Relaxed structures from a DFT study of Pb on Ge's site at the 90° Shockley partial in Ge (Fd-3m)

They can include metastable forms and reference structures, such as a clean host or a free molecule. Learned potentials proposed many of the starting structures, and made any amorphous part.

The defect in the dipole's cell (Ge575Pb), relaxed in r2SCAN:
576
Lattice="19.6782 -19.7375 0.0104 21.9969 19.7375 -0.0297 0 0 16.0607" pbc="T T T"
Ge 20.509 -16.854 0.015
Ge 22.788 -16.015 0.013
Ge 15.741 -13.562 0.013
Ge 22.696 -13.558 0.009
Ge 18.058 -12.733 0.014
Ge 24.975 -12.692 0.006
Ge 11.009 -10.292 0.015
Ge 18.024 -10.266 0.01
Ge 24.948 -10.25 0.003
Ge 20.345 -9.448 0.007
Ge 20.375 -6.986 0.007
Ge 27.268 -6.994 -0.005
Ge 15.731 -6.158 0.002
Ge 22.699 -6.163 0.003
Ge 29.575 -6.195 0.017
Ge 8.611 -6.138 0.01
Ge 29.61 -3.751 0.027
Ge 36.33 -3.805 -0.014
Ge 8.527 -3.663 -0.002
Ge 15.832 -3.689 0.002
Ge 22.803 -3.702 0.003
Ge 3.828 -2.873 0.021
Ge 18.204 -2.88 0.002
Ge 25.136 -2.878 -0.006
Ge 18.515 -0.427 0.01
Ge 1.129 0.417 0.032
Ge 20.848 0.416 -0.01
Ge 35.567 2.82 0.022
Ge 7.673 2.92 -0.006
Ge 21.132 2.869 0.007
Ge 14.354 3.02 0.016
Ge 23.472 3.702 0.011
Ge 37.858 3.709 0.008
Ge 16.656 3.764 0.003
Ge 30.656 6.091 0.008
Ge 16.72 6.199 0.005
Ge 23.606 6.164 -0.001
Ge 33.003 6.939 -0.009
Ge 19.025 7.005 -0.002
Ge 25.95 6.975 -0.002
Ge 25.98 9.447 -0.002
Ge 12.159 9.457 -0.015
Ge 19.047 9.453 0.001
Ge 14.459 10.253 0.021
Ge 21.35 10.281 -0.007
Ge 28.306 10.284 0.021
Ge 21.315 12.738 -0.009
Ge 28.284 12.756 0.002
Ge 16.723 13.5 -0.013
Ge 23.619 13.566 -0.011
Ge 23.523 16.026 -0.012
Ge 18.899 16.831 -0.013
Ge 3.494 -0.41 0.082
Ge 7.949 0.452 0.071
Ge 30.634 3.582 0.073
Ge 14.434 12.684 0.056
Ge 31.924 -3.006 0.165
Ge 13.921 0.642 0.274
Ge 32.491 -0.675 0.708
Ge 11.602 0.651 1.304
Ge 34.803 -0.642 1.734
Ge 11.039 3.003 1.84
Ge 12.197 -6.081 1.942
Ge 12.232 -3.576 1.874
Ge 24.337 0.406 1.935
Ge 8.716 7.069 1.936
Ge 17.067 -16.854 2.03
Ge 19.355 -16.011 2.029
Ge 19.239 -13.555 2.018
Ge 26.125 -13.524 1.998
Ge 14.509 -12.795 2.018
Ge 21.541 -12.728 2.015
Ge 14.503 -10.297 2.01
Ge 21.505 -10.271 2.011
Ge 28.377 -10.248 1.982
Ge 16.842 -9.462 2.019
Ge 30.691 -9.496 2.001
Ge 9.838 -9.434 2.025
Ge 23.808 -9.437 2.012
Ge 30.684 -7.079 2.009
Ge 16.875 -6.982 2.021
Ge 23.835 -6.986 2.01
Ge 9.842 -6.924 2.012
Ge 19.22 -6.169 2.017
Ge 26.145 -6.168 2.003
Ge 5.031 -3.679 2.037
Ge 19.326 -3.702 2.02
Ge 26.236 -3.715 2.004
Ge 35.228 -3.031 2.014
Ge 21.675 -2.875 2.008
Ge 28.549 -2.913 2.042
Ge 7.354 -2.822 2.043
Ge 14.676 -2.816 1.987
Ge 28.808 -0.45 1.957
Ge 21.964 -0.42 1.989
Ge 17.486 0.423 2.039
Ge 39.376 0.418 1.991
Ge 4.268 2.89 2.013
Ge 17.708 2.88 2.017
Ge 24.654 2.859 1.991
Ge 34.182 3.529 2.001
Ge 27.053 3.644 1.983
Ge 20.027 3.705 2.015
Ge 6.511 3.772 1.979
Ge 13.267 3.899 1.996
Ge 27.129 6.127 1.993
Ge 34.164 6.052 1.993
Ge 20.143 6.162 2.007
Ge 13.297 6.303 2.01
Ge 29.491 6.922 2.033
Ge 15.607 7.032 2.012
Ge 22.463 6.995 2.005
Ge 29.506 9.43 2.013
Ge 15.612 9.458 2.024
Ge 22.497 9.457 2.005
Ge 17.904 10.277 2.008
Ge 24.819 10.281 2.003
Ge 17.867 12.72 2.008
Ge 24.794 12.749 2.001
Ge 20.153 13.554 2.001
Ge 27.111 13.592 2.007
Ge 20.055 16.004 1.994
Ge 22.332 16.847 1.994
Ge 22.022 19.309 2.005
Ge 32.975 -6.294 2.106
Ge 15.173 -0.385 2.085
Ge 4.67 0.438 2.088
Ge 31.716 2.76 2.136
Ge 32.963 -3.875 2.169
Ge 7.084 -0.352 2.196
Ge 31.103 0.349 2.419
Ge 11.737 -0.356 3.607
Ge 35.767 0.349 3.832
Ge 11.128 -2.764 3.909
Ge 38.181 -0.44 3.938
Ge 27.664 0.38 3.936
Ge 9.885 3.856 3.861
Ge 9.872 6.278 3.921
Ge 20.527 -16.848 4.032
Ge 22.801 -16.006 4.032
Ge 15.732 -13.584 4.02
Ge 22.694 -13.556 4.023
Ge 18.051 -12.749 4.023
Ge 24.98 -12.725 4.016
Ge 11.006 -10.303 4.027
Ge 18.023 -10.282 4.021
Ge 24.94 -10.282 4.014
Ge 20.344 -9.459 4.019
Ge 27.232 -9.465 3.997
Ge 13.335 -9.429 4.008
Ge 20.377 -6.997 4.018
Ge 27.234 -7.038 4.009
Ge 13.35 -6.923 3.985
Ge 29.545 -6.309 4.012
Ge 22.696 -6.166 4.016
Ge 8.681 -6.053 4.03
Ge 15.712 -6.13 4.026
Ge 29.571 -3.904 4.025
Ge 36.339 -3.779 4.048
Ge 22.8 -3.709 4.012
Ge 15.787 -3.648 4.034
Ge 8.668 -3.531 4.023
Ge 3.797 -2.88 4.032
Ge 18.181 -2.864 4.028
Ge 25.123 -2.884 4.007
Ge 3.477 -0.417 4.038
Ge 25.348 -0.427 3.982
Ge 1.153 0.427 4.013
Ge 20.87 0.415 4.032
Ge 28.161 2.812 4.034
Ge 35.497 2.821 3.98
Ge 14.285 2.908 3.981
Ge 21.16 2.87 4.013
Ge 7.621 3.019 4.014
Ge 16.595 3.712 4.017
Ge 23.511 3.698 4
Ge 37.819 3.684 3.99
Ge 16.695 6.164 4.019
Ge 23.62 6.166 4.004
Ge 32.999 6.923 4.01
Ge 19.005 6.983 4.012
Ge 25.966 6.979 4
Ge 12.159 7.071 4.014
Ge 19.035 9.434 4.011
Ge 12.153 9.489 4.021
Ge 26.001 9.46 4.003
Ge 14.469 10.235 4.041
Ge 21.337 10.271 4.012
Ge 28.339 10.297 4.012
Ge 21.305 12.727 4.009
Ge 28.336 12.796 4.004
Ge 16.722 13.517 4.027
Ge 23.607 13.555 4.006
Ge 23.503 16.012 4
Ge 18.904 16.845 4
Ge 18.497 -0.411 4.085
Ge 14.03 0.446 4.063
Ge 30.644 6.08 4.078
Ge 14.454 12.654 4.077
Ge 31.802 -3.012 4.183
Ge 30.608 3.573 4.151
Ge 8.048 0.631 4.3
Ge 31.238 -0.659 4.72
Ge 10.357 0.642 5.342
Ge 28.916 -0.648 5.747
Ge 39.355 0.409 5.944
Ge 10.918 2.983 5.87
Ge 17.035 -16.863 6.028
Ge 19.333 -16.026 6.034
Ge 19.228 -13.566 6.034
Ge 26.124 -13.508 6.039
Ge 14.556 -12.742 6.027
Ge 21.531 -12.74 6.032
Ge 14.527 -10.263 6.013
Ge 21.494 -10.283 6.03
Ge 28.385 -10.258 6
Ge 23.797 -9.457 6.022
Ge 30.684 -9.463 6.037
Ge 9.836 -9.442 6.035
Ge 16.861 -9.446 6.025
Ge 16.89 -6.977 6.022
Ge 23.816 -7.009 6.024
Ge 30.68 -7.044 6.044
Ge 9.842 -6.936 6.033
Ge 19.232 -6.167 6.024
Ge 26.122 -6.205 6.016
Ge 12.191 -6.09 6.009
Ge 26.181 -3.769 6.019
Ge 5.013 -3.703 6.026
Ge 19.34 -3.706 6.022
Ge 12.219 -3.587 5.984
Ge 28.485 -3.026 6.006
Ge 21.688 -2.875 6.021
Ge 35.171 -2.926 6.03
Ge 7.316 -2.819 6.019
Ge 34.895 -0.456 5.953
Ge 21.981 -0.422 6.032
Ge 24.316 0.422 6.011
Ge 4.274 2.903 6.03
Ge 17.695 2.873 6.024
Ge 24.629 2.875 6.02
Ge 13.228 3.743 5.998
Ge 20.024 3.697 6.012
Ge 27.005 3.685 6.019
Ge 34.322 3.662 6.022
Ge 6.523 3.795 6.044
Ge 34.233 6.139 6.012
Ge 13.265 6.188 6.006
Ge 20.14 6.159 6.018
Ge 27.11 6.155 6.02
Ge 8.732 7.048 5.956
Ge 15.573 6.987 6.029
Ge 22.465 6.984 6.012
Ge 15.594 9.426 6.047
Ge 22.497 9.447 6.014
Ge 29.496 9.455 6.028
Ge 17.895 10.245 6.021
Ge 24.819 10.267 6.012
Ge 17.871 12.686 6.019
Ge 24.788 12.735 6.009
Ge 20.149 13.555 6.015
Ge 27.103 13.571 6.007
Ge 20.06 16.012 6.012
Ge 22.34 16.852 6.009
Ge 22.042 19.319 5.983
Ge 32.981 -6.279 6.085
Ge 32.959 -3.86 6.136
Ge 14.63 -2.815 6.066
Ge 6.803 -0.381 6.13
Ge 4.501 0.436 6.069
Ge 17.314 0.428 6.093
Ge 31.994 2.797 6.118
Ge 29.465 6.964 6.052
Ge 14.889 -0.347 6.202
Ge 32.614 0.382 6.431
Ge 10.227 -0.387 7.62
Ge 27.942 0.339 7.848
Ge 10.851 -2.799 7.915
Ge 36.045 0.378 7.924
Ge 9.889 3.844 7.912
Ge 20.508 -16.854 8.046
Ge 22.788 -16.015 8.045
Ge 15.741 -13.562 8.041
Ge 22.696 -13.558 8.04
Ge 18.058 -12.733 8.043
Ge 24.975 -12.692 8.037
Ge 11.008 -10.293 8.045
Ge 18.024 -10.267 8.039
Ge 24.947 -10.25 8.033
Ge 13.346 -9.453 8.023
Ge 20.345 -9.448 8.037
Ge 27.249 -9.434 8.008
Ge 13.377 -6.964 8
Ge 20.375 -6.986 8.037
Ge 27.268 -6.995 8.024
Ge 15.731 -6.158 8.031
Ge 22.699 -6.163 8.033
Ge 29.575 -6.196 8.046
Ge 8.611 -6.138 8.037
Ge 36.324 -3.799 8.013
Ge 8.527 -3.663 8.027
Ge 15.831 -3.689 8.031
Ge 22.803 -3.702 8.033
Ge 18.203 -2.88 8.03
Ge 25.135 -2.879 8.024
Ge 18.514 -0.427 8.037
Ge 25.515 -0.435 7.956
Ge 38.347 -0.438 7.986
Ge 20.847 0.416 8.015
Ge 28.205 2.806 7.985
Ge 35.559 2.821 8.018
Ge 7.673 2.92 8.026
Ge 21.132 2.869 8.023
Ge 14.354 3.02 8.046
Ge 30.626 3.58 8.035
Ge 23.472 3.703 8.015
Ge 37.851 3.71 8.016
Ge 16.656 3.764 8.032
Ge 30.653 6.089 8.042
Ge 16.72 6.2 8.036
Ge 23.605 6.164 8.025
Ge 9.865 6.265 7.965
Ge 33.001 6.937 8.016
Ge 12.163 7.038 8.009
Ge 19.025 7.005 8.028
Ge 25.949 6.975 8.029
Ge 25.98 9.447 8.025
Ge 12.159 9.458 8.017
Ge 19.047 9.452 8.031
Ge 21.35 10.281 8.023
Ge 28.307 10.282 8.027
Ge 21.316 12.738 8.022
Ge 28.285 12.755 8.019
Ge 16.721 13.505 8.016
Ge 23.619 13.566 8.019
Ge 23.523 16.026 8.018
Ge 18.896 16.833 8.016
Ge 29.611 -3.752 8.054
Ge 3.828 -2.873 8.051
Ge 3.494 -0.41 8.113
Ge 1.129 0.417 8.063
Ge 7.949 0.452 8.102
Ge 14.459 10.253 8.054
Ge 14.434 12.685 8.089
Ge 31.927 -3.01 8.175
Ge 13.922 0.643 8.304
Ge 32.487 -0.675 8.698
Ge 11.602 0.651 9.334
Ge 34.794 -0.635 9.752
Ge 12.233 -3.573 9.904
Ge 11.041 3.003 9.871
Ge 19.237 -13.556 10.048
Ge 26.125 -13.524 10.029
Ge 14.507 -12.794 10.048
Ge 21.539 -12.73 10.045
Ge 14.504 -10.295 10.04
Ge 21.503 -10.273 10.041
Ge 28.377 -10.247 10.012
Ge 16.842 -9.462 10.049
Ge 30.691 -9.494 10.032
Ge 23.806 -9.439 10.042
Ge 30.683 -7.076 10.039
Ge 23.833 -6.988 10.04
Ge 9.844 -6.919 10.04
Ge 19.219 -6.17 10.046
Ge 26.144 -6.171 10.032
Ge 12.199 -6.077 9.972
Ge 19.323 -3.703 10.049
Ge 26.235 -3.718 10.034
Ge 35.224 -3.023 10.041
Ge 21.671 -2.878 10.037
Ge 14.677 -2.814 10.017
Ge 28.805 -0.453 9.987
Ge 21.956 -0.422 10.016
Ge 24.325 0.402 9.961
Ge 39.369 0.419 10.018
Ge 31.799 2.707 10.016
Ge 4.266 2.889 10.045
Ge 17.713 2.88 10.044
Ge 24.619 2.859 10.005
Ge 34.214 3.525 10.004
Ge 27.001 3.645 9.992
Ge 20.033 3.704 10.039
Ge 6.51 3.771 10.01
Ge 13.27 3.899 10.027
Ge 27.124 6.13 10.027
Ge 34.162 6.053 10.018
Ge 20.143 6.161 10.036
Ge 13.298 6.304 10.04
Ge 15.608 7.034 10.044
Ge 22.463 6.994 10.033
Ge 29.48 6.965 10.045
Ge 8.716 7.069 9.967
Ge 22.499 9.456 10.033
Ge 29.498 9.458 10.027
Ge 17.904 10.278 10.038
Ge 24.82 10.282 10.031
Ge 17.866 12.721 10.037
Ge 24.795 12.749 10.03
Ge 20.153 13.554 10.031
Ge 27.114 13.587 10.032
Ge 20.053 16.005 10.023
Ge 22.33 16.847 10.023
Ge 22.017 19.31 10.033
Ge 17.053 -16.854 10.052
Ge 19.345 -16.013 10.055
Ge 9.84 -9.427 10.052
Ge 16.874 -6.982 10.051
Ge 32.971 -6.283 10.135
Ge 5.032 -3.683 10.064
Ge 28.55 -2.916 10.071
Ge 7.355 -2.823 10.073
Ge 15.175 -0.383 10.114
Ge 4.669 0.437 10.119
Ge 17.488 0.424 10.068
Ge 15.612 9.461 10.056
Ge 32.957 -3.86 10.197
Ge 7.084 -0.353 10.227
Ge 31.114 0.333 10.422
Ge 11.739 -0.355 11.637
Ge 11.129 -2.762 11.94
Ge 35.758 0.344 11.861
Ge 9.886 3.856 11.892
Ge 24.979 -12.726 12.047
Ge 24.94 -10.282 12.045
Ge 20.341 -9.463 12.049
Ge 27.232 -9.464 12.028
Ge 13.348 -9.408 12.038
Ge 20.371 -7.003 12.048
Ge 27.235 -7.037 12.039
Ge 13.358 -6.908 12.015
Ge 29.546 -6.305 12.043
Ge 22.69 -6.175 12.046
Ge 22.787 -3.722 12.042
Ge 25.105 -2.907 12.037
Ge 25.31 -0.459 12.01
Ge 38.175 -0.44 11.967
Ge 27.615 0.327 11.961
Ge 1.149 0.426 12.042
Ge 35.492 2.816 12.013
Ge 14.29 2.909 12.011
Ge 21.156 2.871 12.043
Ge 7.621 3.019 12.044
Ge 16.602 3.711 12.048
Ge 23.503 3.697 12.032
Ge 37.813 3.682 12.02
Ge 16.697 6.164 12.05
Ge 23.617 6.165 12.035
Ge 9.872 6.279 11.951
Ge 19.007 6.982 12.042
Ge 25.961 6.984 12.03
Ge 33.023 6.967 12.038
Ge 12.159 7.073 12.044
Ge 19.037 9.433 12.041
Ge 26.001 9.464 12.033
Ge 21.34 10.269 12.042
Ge 28.339 10.304 12.043
Ge 21.306 12.726 12.039
Ge 28.335 12.8 12.035
Ge 23.608 13.554 12.036
Ge 23.503 16.012 12.03
Ge 18.903 16.845 12.03
Ge 20.517 -16.849 12.061
Ge 22.794 -16.007 12.062
Ge 15.728 -13.586 12.05
Ge 22.692 -13.557 12.053
Ge 18.048 -12.751 12.053
Ge 11.025 -10.272 12.056
Ge 18.02 -10.285 12.051
Ge 8.682 -6.051 12.061
Ge 15.718 -6.122 12.057
Ge 29.573 -3.899 12.057
Ge 36.338 -3.778 12.074
Ge 15.79 -3.642 12.064
Ge 8.669 -3.53 12.053
Ge 3.798 -2.884 12.061
Ge 18.183 -2.861 12.059
Ge 3.475 -0.42 12.067
Ge 18.497 -0.409 12.115
Ge 14.032 0.447 12.093
Ge 20.869 0.415 12.062
Ge 27.975 2.749 12.055
Ge 30.646 6.255 12.104
Ge 12.153 9.491 12.052
Ge 14.467 10.243 12.072
Ge 14.45 12.664 12.107
Ge 16.721 13.519 12.055
Ge 31.801 -2.996 12.216
Pb 30.586 3.559 12.217
Ge 8.049 0.63 12.331
Ge 31.239 -0.636 12.754
Ge 10.358 0.642 13.372
Ge 28.912 -0.642 13.776
Ge 10.92 2.983 13.9
Ge 14.529 -10.26 14.044
Ge 28.385 -10.257 14.03
Ge 26.122 -6.205 14.048
Ge 12.193 -6.085 14.04
Ge 26.181 -3.769 14.05
Ge 12.22 -3.583 14.015
Ge 28.487 -3.022 14.038
Ge 7.316 -2.82 14.05
Ge 34.913 -0.471 13.993
Ge 24.308 0.418 14.044
Ge 39.35 0.408 13.975
Ge 13.23 3.743 14.028
Ge 20.03 3.697 14.049
Ge 34.232 6.145 14.046
Ge 13.266 6.189 14.036
Ge 20.141 6.158 14.05
Ge 27.108 6.158 14.046
Ge 8.732 7.049 13.986
Ge 22.465 6.983 14.045
Ge 22.499 9.446 14.046
Ge 17.896 10.244 14.05
Ge 24.82 10.267 14.044
Ge 17.871 12.686 14.047
Ge 24.789 12.735 14.04
Ge 20.149 13.554 14.044
Ge 27.105 13.567 14.042
Ge 20.06 16.012 14.041
Ge 22.34 16.852 14.039
Ge 22.039 19.319 14.013
Ge 17.024 -16.865 14.064
Ge 19.325 -16.027 14.066
Ge 19.225 -13.567 14.065
Ge 26.123 -13.508 14.069
Ge 14.556 -12.74 14.058
Ge 21.529 -12.741 14.063
Ge 21.492 -10.284 14.06
Ge 23.796 -9.458 14.052
Ge 30.685 -9.461 14.067
Ge 9.838 -9.434 14.068
Ge 16.862 -9.445 14.056
Ge 16.89 -6.976 14.053
Ge 23.816 -7.01 14.055
Ge 30.68 -7.04 14.075
Ge 9.844 -6.93 14.065
Ge 32.979 -6.266 14.118
Ge 19.232 -6.167 14.055
Ge 5.014 -3.705 14.058
Ge 19.338 -3.706 14.054
Ge 21.685 -2.877 14.052
Ge 35.18 -2.935 14.064
Ge 14.632 -2.812 14.098
Ge 21.976 -0.424 14.065
Ge 4.5 0.435 14.098
Ge 17.317 0.429 14.125
Ge 4.272 2.902 14.058
Ge 17.699 2.873 14.058
Ge 24.596 2.875 14.068
Ge 26.958 3.684 14.068
Ge 34.365 3.667 14.083
Ge 6.521 3.795 14.072
Ge 15.573 6.988 14.058
Ge 29.453 7.01 14.101
Ge 15.595 9.427 14.075
Ge 29.487 9.488 14.077
Ge 32.956 -3.844 14.174
Ge 6.803 -0.382 14.159
Ge 14.891 -0.345 14.233
Ge 32.1 2.737 14.317
Ge 32.64 0.334 14.501
Ge 10.227 -0.387 15.65
Ge 10.85 -2.799 15.946
Ge 27.943 0.342 15.879
Ge 9.888 3.844 15.941
Ge 27.249 -9.433 16.038
Ge 13.377 -6.963 16.031
Ge 25.516 -0.434 15.986
Ge 38.351 -0.44 16.022
Ge 36.05 0.375 15.966
Ge 28.21 2.809 16.009
Ge 9.865 6.265 15.995
Ge 12.163 7.037 16.038
Ge 13.346 -9.452 16.054
